DFT results

a-In–Ga–Zn–O with cation ratio In:Ga:Zn = 5:1:6, Zn atom (bonded to 4 O; 2.20 Å from the defect) at an O vacancy holding one H (charge +1; as H on metal; the missing O was bonded to 2 In and 2 Zn; nearest metals Zn at 2.0 Å, In at 2.2 Å, Zn at 2.2 Å, In at 2.3 Å and Ga at 3.7 Å) by DFT-r2SCAN (remark: such values missed their lab check; a learned potential made the glass) -> ⁶⁷Zn quadrupole coupling C_Q (eQV_zz/h) 22.3 MHz, quadrupolar asymmetry parameter ηQ 0.52
H2S adsorbed on bare diamond(100), with symmetric dimers (2×1), coverage 0.99 per nm², intact by r2SCAN+rVV10 (remark: a lower magnetic state wasn't used; at best metastable, as a reacted form is lower in r2SCAN+rVV10) -> sum of the net atomic Bader charges over the adsorbate 0.05 e, vacuum level shift upon adsorption -0.20 eV
amorphous InGaZnO4 of low density (4.75 g/cm³), O atom (bonded to 2 In, 1 Ga and 1 Zn; 3.34 Å from the defect) at interstitial H (charge -1; as H on metal; nearest metals In at 1.8 Å, Ga at 2.8 Å, In at 3.1 Å, In at 3.1 Å and Zn at 3.2 Å) by DFT-r2SCAN (remark: such values missed their lab check; a learned potential made the glass; usually not the lowest form at this charge) -> ¹⁷O NMR quadrupolar coupling parameter C_Q -2.54 MHz, quadrupolar asymmetry parameter ηQ 0.56
aqueous In(OH)₂(H₂O)-NHIn(OH)₂(H₂O) + F⁻ reaction (In–N cleavage, InN cluster model), 3 added explicit waters, c(etchant) = 1 mol/L, via initial addition of the new group to the metal by r2SCAN-D4/SMD//B3LYP-D4 (remark: this method missed its lab check; includes the metal's uptake of water; the metal may hold too few waters; forms with a further bridge, which can be much lower, were left out) -> complexation free energy at 25 °C (reactant complex minus separated reactants) -19.1 kJ/mol, G_rel of the 1st TS (forming In–F bond, 25 °C, zero at separated reactants) -0.7 kJ/mol, ΔG(INT) relative to isolated reactants (bond unbroken, new metal-bound group other than H₂O, T = 25 °C) -45.5 kJ/mol, Gibbs energy of the In–N cleavage transition state (TS2) at 25 °C measured from the reactants at infinite separation 24.6 kJ/mol, relative free energy of the product complex (PC) at 25 °C, with the sum of the isolated reactants set to zero -15.0 kJ/mol
gas-phase reaction e + NiBr(NH₂) → Ni(NH₂) + Br⁺ + 2e by CCSD(T)//ωB97X-D3(BJ) (remark: not checked against measurements; spin-contaminated) -> thermodynamic threshold energy at 0 K 15.29 eV
N/Ru(0001) adlayer system with atomic N, simulation cell of 1.02 nm² in the surface plane by rev-vdW-DF2 -> Φ(θ = 13.8 nm⁻²) 6.92 eV, mean net charge per adsorbate from Bader analysis, coverage 13.8 per nm² -0.66 e, Φ(θ = 15.7 nm⁻²) 7.42 eV, mean net charge per adsorbate from Bader analysis, coverage 15.7 per nm² -0.62 e
NiAl in Pm-3m, interstitial F by RPBE (remark: not checked against measurements) -> formation energy above that of the most favorable F site, at the Ni-rich extreme where the formation energy of a native defect falls to zero 0.96 eV, formation energy above that of the most favorable F site, at the Al-rich extreme where the formation energy of a native defect falls to zero 1.87 eV, E_f − E_f,min for F sites at mid-range chemical potentials 1.42 eV
bare RuAl(110), surface Ru atom (bonded to H, 6 Al and 4 Ru; 0.1 Å above the adsorbate-free surface's top heavy atom; one of 2 alike) beside reacted SiH3(NiPr2) (split into C6H15NSi (on Al and Ru) and 2 × H (on Ru)), coverage 1.00 per nm² by r2SCAN ΔSCF on r2SCAN+rVV10 geometries (remark: its lab check passed, but had no case like this; other products may be lower) -> Ru 3d5/2 binding energy shift relative to the substrate peak -0.01 eV, Ru 3d5/2 core-level shift excluding final-state screening, relative to the same line of the substrate 0.07 eV, Ru 3d5/2 core-level shift from the substrate line (final-state part only) -0.08 eV
clean GaAs(001)-β2(2×4), reaction AsH3(g) → AsH2* + H* (dissociative adsorption; AsH2 goes to the Ga atom and H to the As atom) at a threefold atom at the trench's edge and the dimer atom that it bears (bare Ga and bare As), 2.55 nm² cell by r2SCAN+rVV10 (remark: this method missed its lab check on barriers) -> barrier height referenced to the adsorbed state 1.04 eV, transition-state energy relative to the separated reactants 0.37 eV, barrier for the reverse reaction 1.33 eV
one Bi atom on a free-standing trigonal-prismatic (1H) TaS₂ monolayer missing one S atom from its upper face by rev-vdW-DF2 (remark: not checked against measurements) -> crossing barrier from the upper face to the lower face, with the landed adatom as initial state 4.93 eV, energy barrier for penetration through the sheet from below, measured from the landing site 3.76 eV
homogeneous gas-phase conversion of Ir(acac)(CO)₂ and SiH₂Cl₂ into IrH(CO)₂ and SiHCl₂OC(CH₃)(CHC(CH₃)(O)) by exchange of ligands, acac: acetylacetonate by transition-state theory with Eckart tunneling on ωB97M-V//ωB97X-D3(BJ) (remark: not checked against measurements) -> log10 of the fraction of collisions leading to reaction at 100 °C (high-pressure limit) -18.0, log10 of the fraction of collisions leading to reaction at 200 °C (high-pressure limit) -15.4, log10 of the fraction of collisions leading to reaction at 300 °C (high-pressure limit) -13.7, log10 of the fraction of collisions leading to reaction at 400 °C (high-pressure limit) -12.5
CH₃CH₂CH₃(a) → CH₃CH₂CH₂(a) + H(a) on Al₃Sc(111)-Al/Sc by RPBE//rev-vdW-DF2 (remark: the reactant is unbound in this method, so this means little) -> activation energy from the adsorbed reactant 1.64 eV
an adlayer of C2H4 on Ir(211), 1.09 nm² cell by RPBE//rev-vdW-DF2 (remark: a forced packing, past saturation) -> mean adsorption energy (per adsorbate, negative for favorable adsorption) at a surface density of 7.3 nm⁻² 0.00 eV, mean adsorption energy (per adsorbate, negative for favorable adsorption) at a surface density of 8.2 nm⁻² 0.54 eV
cation-deficient wurtzite Al₀.₇₅Sc₀.₂₅N with 2.08% of cation sites vacant to compensate Si on 6.25% of cation sites, (0001)-oriented film at +3% biaxial strain, single Al₃₂Sc₁₂Si₃N₄₈ special quasirandom structure, monodomain by r2SCAN+rVV10 (remark: this method missed its lab check; functionals disagree widely) -> piezoelectric charge constant d33,f of a clamped film, perpendicular to the film plane 21.03 pm/V
gaseous In(O2CH), name: (formato)indium by ωB97M-V//ωB97X-D3(BJ) -> energy of the optimised cation relative to the vertically ionised molecule -0.18 eV, E(anion, optimized) − E(anion, neutral geometry) -0.06 eV
solid Sn(C10H21N2)(hmds) (C10H21N2 has SMILES CC(C)(C)N=CC[N-]C(C)(C)C), molecular crystal, P-1, Z = 2 (primitive cell), ordered model of the disordered structure by r2SCAN-D4//rev-vdW-DF2 (remark: the same calculation in rev-vdW-DF2 missed its lab check on differences between like compounds) -> ΔE_sub (static, no vibrations) 118.3 kJ/mol, Δ_subH at 298 K (approximated by static Δ_subE − 2RT) 113.3 kJ/mol, dispersion component (D4) of the static energy of sublimation 82.1 kJ/mol
diamond cubic elemental silicon in No. 227, As_Si-Clᵢ, charge 0, atom: Si with 1 Cl at 2.06 Å and 3 Si at 2.32 to 2.33 Å, 2.1 Å from the defect by PBEsol ΔSCF on r2SCAN geometries (remark: such values missed their lab check; one k-point can split like atoms by about 0.3 eV; the frozen core may make Si's shifts 10 to 20% too large) -> Si 2p binding energy shift with respect to the pristine bulk 0.33 eV
B substituting for Si at the Σ5 (310)[001] symmetric tilt grain boundary in fluorite CoSi₂, 1 solute atom per 0.89 nm² by DFT-r2SCAN (remark: not checked against measurements; the host has moments that may be an artifact; the fracture surfaces are metastable) -> Rice-Wang change in cleavage work per impurity atom (negative when embrittling), impurity left in place on cleavage 1.14 eV, change in work of separation per unit area (solute left in its as-cleaved position) 0.20 J/m2, ΔE_seg,surf vs substitutional site in bulk CoSi₂, as-cleaved solute position, negative if bound -0.85 eV
polar orthorhombic (Pca21) ZrO2 with N on 1.56% of the anion sites and F on 1.56% of the anion sites, σ = 0, Zr₃₂O₆₂NF supercell by DFT (LDA) (remark: not checked against measurements) -> BH 226 GPa, shear modulus (Voigt–Reuss–Hill average) 109 GPa
4H-carborundum, Feᵢ defect, 4H polytype, charge +1, spin 3/2, about C3v symmetry, nucleus: Si with 4 C at 1.86 to 1.94 Å and 1 Fe at 2.48 Å, 2.48 Å from the atom with the most spin, mean of 3 alike by DFT-HSE06 -> local spin population from Voronoi analysis 0.003 electrons, atomic s spin population ρs (PAW sphere) 0.001 electrons, integrated p spin density inside the atomic PAW sphere 0.004 electrons, d contribution to the site's PAW-sphere spin magnetisation -0.001 electrons
amorphous In-Ga-Zn oxide (In:Ga:Zn = 1:2:1), Ga atom (bonded to 5 O; 2.89 Å from the defect) at interstitial H (charge +1; as a hydroxyl; nearest metals Ga at 2.5 Å, Ga at 2.5 Å, In at 2.6 Å, Ga at 2.9 Å and Ga at 3.3 Å) by DFT-r2SCAN (remark: not checked against measurements; a learned potential made the glass; without the cell's charged background, about 0.2 eV higher per unit of positive charge; with the core hole its sign may differ) -> Ga 1s binding energy shift in the initial-state approximation, relative to the Ga mean in the pristine film 0.01 eV, defect-induced initial-state shift in the Ga 1s binding energy of the same atom 0.30 eV
SiClF3 adsorbed on Mo/Si-terminated tetragonal MoSi2(110) by optB88-vdW//rev-vdW-DF2 (remark: the same calculation in rev-vdW-DF2 missed its lab check) -> E_ads (negative if bound) -0.53 eV, formation energy referenced to gas-phase HF, SiH₄, HCl and H₂ -5.35 eV
cubic platinum in No. 225, freestanding NW (wire axis ∥ [111], D = 0.73 nm), 19 atoms/cell, 300 K, I ∥ wire axis by RPBE on rescaled PBEsol geometries (remark: not checked against measurements) -> ballistic Landauer conductance 5.83 G₀, G_ballistic/A 1.03 ×10¹⁵ S/m², Sharvin conductance per unit area relative to the bulk value 0.519, σ/σ_bulk in the constant relaxation time approximation with τ = τ_bulk 0.352, relative contribution of the majority spin channel to the total ballistic conductance 55 %
addition channel of the gas-phase MoOCl₄ + HI reaction leading to Mo(OH)Cl₄I by ωB97X-D3(BJ) -> ΔS of reaction at 1 bar and 298 K -135.4 J/(mol K), ΔZPE_rxn 14.3 kJ/mol